Task: estimate the DFT-HSE06 result for a nearest-neighbor Zr_Al–C_Al pair in α-Al2O3 (space group R-3c, no. 167) (charge +1, spin 1/2, about C3 symmetry, nucleus: Al with 6 O at 1.77 to 2.21 Å, 3.0 Å from the atom with the most spin, mean of 3 alike) (remark: this charge is never the stable one; the sign means little, as η is near 1).
Answer: ²⁷Al quadrupolar coupling constant -7.23 MHz and EFG asymmetry parameter η 0.94

Task: estimate the PBEsol on HSE06 geometries result for a nearest-neighbor H_i–Ti_Al pair in wurtzite AlN (charge +1, spin 1/2, about Cs symmetry, nucleus: Al with 4 N at 1.89 to 1.90 Å, 3.2 Å from the atom with the most spin, mean of 2 alike) (remark: this charge is never the stable one).
Answer: ²⁷Al quadrupolar coupling constant 1.38 MHz and net unpaired spin inside the atomic Voronoi polyhedron 0.006 electrons